Simulation summary

BEEF-vdW gives HfTi2SiC4 (space group No. 156) a lowest zone-centre optic mode frequency (negative when imaginary) of 70.82 cm-1.

LDA gives Pb2S3 (space group No. 12) a volume of 25 Å³/atom.

HISS+SOC predicts that Ir3PtGa4 (space group No. 123) has a mean density of states in a window of roughly ±0.2 eV centred on EF of 0.157 states/eV per atom.

MACE-MPA-0 (machine-learned potential) gives Pd5SnGe (space group No. 123) a formation energy per atom of -0.5 eV/atom.

LDA gives NaBC (space group No. 194) (remark: doubtful) an average electronic part of the relative permittivity of 8.754 and an isotropically averaged refractive index n(λ → ∞) of 2.959.

BEEF-vdW gives Cs2K3NaH4F2 (space group C2) a computed minimum vertical band gap of 3.134 eV.

GGA-PBEsol gives BaMg2Ag2 (space group No. 139) a formation energy per atom of -0.2 eV/atom.

PET-OMat-S (machine-learned potential) predicts that CsRbAsBr5 (space group Imm2) has a formation energy per atom of -1.3 eV/atom.

rigid-ion Morse (force field) gives LiScSn2O6 (space group No. 146) (+2.4% strain applied along the [0001] axis) (remark: without LO-TO splitting) a highest Γ-point phonon frequency of 776 cm-1.

HSE gives ZnTaN2 (space group No. 141) a volume of 10 Å³/atom.

GGA-PBEsol gives SrMg2Ag4 (space group I4/mmm) an electron-phonon resistivity at 300 K of 10 uOhm cm.

GGA-PBEsol gives ScZrP2 (space group No. 166) a mean density of states in a window of roughly ±0.2 eV centred on EF of 0.377 states/eV per atom, an average Fermi velocity of 6.337 10⁵ m/s, a Voigt–Reuss–Hill shear modulus of 76.52 GPa, an E_VRH of 190.6 GPa, an elastic constant C11 of 223.2 GPa and an elastic constant C12 of 61.65 GPa.

HSE gives RhPd (space group No. 141) a volume of 14 Å³/atom.

HSE predicts that iron diarsenide (space group No. 140) (remark: without LO-TO splitting) has a highest Γ-point phonon frequency of 266 cm-1.

SevenNet-0 (machine-learned potential) predicts that Ta3V2N5 (space group No. 187) has a bulk modulus of 281 GPa.

GGA-PBEsol predicts that LaCoNiP2 (space group I-4m2) has a volume of 15 Å³/atom.